At the r²SCAN level, the (111) cubic AgInCr<sub>4</sub>Se<sub>8</sub> surface in F-43m, No. 216 (terminated by half a plane of Cr, with Ag beneath and, on the other side, terminated by half a plane of Cr, with In beneath) shows an average surface energy of 0.75 J m-2 and an average of the principal surface stresses (mean of both faces, tension positive) of -0.1 N/m.